DFT results

## Y2PdZnSn4 (P4/mmm), on the lattice of Y2PdCdSn4
DFT (PBE) results
electronic DOS in a window of about ±0.2 eV centered on the Fermi energy: 0.440 states/eV per atom

## NiGe (No. 216)
LAK results
electronic DOS in a window of about ±0.2 eV centered on the Fermi energy: 0.504 states/eV per atom
avg. Fermi velocity v_F: 8.231 10⁵ m/s